Calculated properties

an isolated pair of neutral Ta and Hg atoms, lowest electronic state found, relative to the separate atoms by scalar-relativistic CCSD(T) (remark: not checked against measurements; lacks spin-orbit coupling, which matters here; less sure, as one determinant describes the pair poorly) → pair interaction energy at an interatomic distance of 2 Å 5.186 eV
Re–Tl pair (neutral atoms, isolated), lowest state found, referenced to the free atoms by scalar-relativistic PBE0 (remark: not checked against measurements; lacks spin-orbit coupling, which matters here) → pair interaction energy at an interatomic distance of 2 Å 4.286 eV, pair interaction energy at an interatomic distance of 2.2 Å 1.100 eV, pair interaction energy at an interatomic distance of 2.4 Å -0.370 eV, pair interaction energy at an interatomic distance of 2.6 Å -0.985 eV
an isolated pair of neutral Lu and Re atoms, lowest electronic state found, relative to the separate atoms by scalar-relativistic r2SCAN (remark: not checked against measurements) → pair interaction energy at an interatomic distance of 0.9 Å 435.5 eV, pair interaction energy at an interatomic distance of 1 Å 255.6 eV
Os–Ir pair (neutral atoms, isolated), lowest state found, referenced to the free atoms by scalar-relativistic r2SCAN (remark: not checked against measurements; lacks spin-orbit coupling, which matters here) → pair interaction energy at an interatomic distance of 1.1 Å 180.6 eV, pair interaction energy at an interatomic distance of 1.2 Å 108.5 eV, pair interaction energy at an interatomic distance of 1.3 Å 63.84 eV, pair interaction energy at an interatomic distance of 1.4 Å 36.40 eV, pair interaction energy at an interatomic distance of 1.5 Å 19.59 eV, pair interaction energy at an interatomic distance of 1.6 Å 9.392 eV
La–Re pair (neutral atoms, isolated), lowest state found, referenced to the free atoms by scalar-relativistic CCSD(T) (remark: not checked against measurements; lacks spin-orbit coupling, which matters here; less sure, as one determinant describes the pair poorly) → pair interaction energy at an interatomic distance of 2.2 Å -2.648 eV
an isolated pair of neutral Lu and Hg atoms, lowest electronic state found, relative to the separate atoms by scalar-relativistic Hartree-Fock (remark: not checked against measurements) → pair interaction energy at an interatomic distance of 1.6 Å 26.70 eV, pair interaction energy at an interatomic distance of 1.8 Å 13.30 eV, pair interaction energy at an interatomic distance of 2 Å 6.843 eV, pair interaction energy at an interatomic distance of 2.2 Å 3.399 eV, pair interaction energy at an interatomic distance of 2.4 Å 1.605 eV, pair interaction energy at an interatomic distance of 2.6 Å 0.689 eV